| Formula | Space group | Case | Method | Remark | Activation energy of diffusion at a fixed vacancy concentration [eV] |
|---|---|---|---|---|---|
| RhAl | Pm-3m | Si migration by the vacancy mechanism, on Al's site, paired with a vacancy of Al | DFT (r2SCAN) | this method missed its lab check | 1.99 |
| hexagonal molybdenum monocarbide | P-6m2, No. 187 | vacancy-mediated nickel diffusion, on the Mo sublattice, in a pair with one Mo vacancy | DFT (r2SCAN) | this method missed its lab check | 2.23 |